r²SCAN predicts that a (110)-oriented film of Ir-Co-Ni-Al compound Ir2Co2NiAl5 (approximately 8 Å in thickness, {101}-oriented with respect to the parent tetragonal axes) has a work function of 4.4 eV. PBEsol predicts that ScBi3O6 [P21/c] has a volume of 14 Å³/atom. HSE06 gives an As_Se center in AgYSSe [P2_1] (1 in every 8 substituted) a calculated widest gap near the Fermi level of 1.285 eV, a calculated gap between filled and empty levels of 0.231 eV and a largest spin moment on one atom of 0.216 μB. r²SCAN+D3(BJ) predicts that Zr3S2Se4 [C2/m] (remark: doubtful) has a mean electron mass of 0.52 m_e. r²SCAN gives a Zn_Cu center (site 2 of 4) in Pt-Cu compound PtCu3 [R-3m] (4.17% Zn substitution) a lattice constant a of 2.660 Å, a lattice constant c of 49.96 Å, a mean distance from the doped site to its 12 nearest neighbours of 2.597 Å and a change in volume per atom of 0.342 %. r²SCAN+rVV10 predicts that the (010) surface of K5AuCl4 [C2/m] (8.9 Å film) has a calculated band gap of 3.8 eV. PET-OMAD-S (machine-learned potential) gives the Ca-Pd-Sn compound Ca3Pd2Sn3 [C2/m] an energy of formation of -0.7 eV/atom. DD-r²SCANH predicts that the zinc titanium tin oxide Zn2TiSnO6 [R3] has a calculated band gap of 4.8 eV. r²SCAN gives the Sr-Pt-Au compound Sr6Pt2Au [P-31m] a lattice constant a of 7.522 Å, a lattice constant c of 7.140 Å, a density of 5.281 g/cm³, a mean distance to the nearest neighbour of 3.025 Å and a shortest distance between two atoms of 3.006 Å. BLYP gives the Pd-Cu compound PdCu3 [I4/mmm] a density of states within about 0.2 eV of the Fermi level of 0.310 states/eV per atom and a mean Fermi velocity of 8.444 10⁵ m/s. r²SCAN gives the Ba-Au-In compound BaAu2In [R-3m] a density of states within about 0.4 eV of the Fermi level of 0.516 states/eV per atom. GAM predicts that the (010) surface plane of lithium thallium bromide Li3Tl2Br5 [C2/m] (4.2 Å thick film) (remark: doubtful: it includes the strain energy of another functional's geometry) has a surface energy of 0.1 J/m2. EAM (force field) gives the (10-10) surface plane of Au-Cu compound Au7Cu2 [P-62m] (13.3 Å thick film) a surface energy of 1.3 J/m2. r²SCAN predicts that a Mg_Mn center in AlB2-type manganese diboride (1 in every 8 substituted) has a lattice constant a of 3.010 Å, a lattice constant c of 3.082 Å, a mean distance from the doped site to its 12 nearest neighbours of 2.332 Å and a change in volume per atom of 2.297 %. PET-OMAD-S+D3(BJ) (machine-learned potential) predicts that ordered Al2Se1.5S0.5Te [Cm] has an energy of formation of -0.7 eV/atom. PBEsol predicts that the (10-10) surface plane of Yb-Zn-Pb compound YbZnPb [P6_3mc] (8.1 Å thick film) has a surface energy of 1.1 J/m2.